formula	case	theory	remark	outward kinetic energy left to the H once it has escaped (estimated after a recoil of 5.518 eV) [eV]	outward kinetic energy left to the H once it has escaped (estimated after a recoil of 7.279 eV) [eV]
AlN(10-10) with one NH2 on each top Al and one H on each top N	recoil ejection of H from the surface, T = 0 K, cell area A = 0.93 nm², outward recoil ⊥ surface, outermost H bound to 1 surface N	r²SCAN molecular dynamics	not checked against measurements	0.18	2.06